- NiYO₃ in No. 167: r²SCAN+U colour CIELAB (L*) 49, colour CIELAB (a*) -1, colour CIELAB (b*) 11, colour CIELAB (C*) 11